Calculated properties

When grain boundary diffusion of H along the Σ3(111)[1-10] symmetric tilt boundary of fcc Rh is calculated with r2SCAN meta-GGA (remark: this method missed its lab check), the Em of interstitial H along [1-10] is 0.36 eV and the Em of interstitial H along [11-2] is 0.36 eV.